{"compound": "2H-AlN", "system": "substitutional Mg on the Al site, charge 0, spin 1/2, about C3v symmetry, nucleus: Al with 4 N at 1.87 to 1.91 Å, 1.91 Å from the atom with the most spin, mean of 3 alike", "method": "PBEsol on HSE06 geometries", "aluminum-27 nuclear quadrupole coupling eQV_zz/h [MHz]": 4.59, "Voronoi atomic spin population ρ [electrons]": 0.000}